InP (F-43m) with Pb on 1.56% of the In sites (3.1×10²⁰ cm⁻³), periodic array of neutral dopants, at the undoped r2SCAN+rVV10 lattice, no spin-orbit coupling
functional: TASK on r2SCAN geometries
remark: not checked against measurements
calculated ε̄_s(maj) − E_V of the in-gap Pb s level, majority spin: 1.17 eV
calculated bottom of the Pb s in-gap level in the majority-spin channel, referenced to the valence band maximum: 0.93 eV
calculated maximum energy of the majority-spin Pb s-derived gap states above the VBM: 1.22 eV
filling of the majority-spin Pb s level in the gap: 98 %
fraction of the majority-spin Pb s in-gap state localized on Pb: 28 %